DFT results

Task: estimate the r2SCAN+rVV10 on r2SCAN geometries result for one impact of a neutral 35 eV Ar atom on (2×1)-reconstructed silicon (100) surface with one fluorine atom bonded to each dimer atom (incident along the normal, aimed at a point 0.1 Å from the highest atom, which is F, on a line that passes 0.11 Å from F 1.5 Å above the top and 0.60 Å from Si at the top, slab at 0 K) (remark: not checked against measurements; a longer run might end differently; one trajectory, not a mean).
Answer: lasting energy change (of the relaxed slab and whatever left it, at rest, over the untouched slab and the free projectile) 3.24 eV